Calculated properties

| Formula | Space group | Functional | Computed band gap [eV] |
|---|---|---|---|
| TiMo6 | Fmmm | HSEsol | 0.00 |
| PoO2 | Fm-3m | DFT-r2SCAN | 1.95 |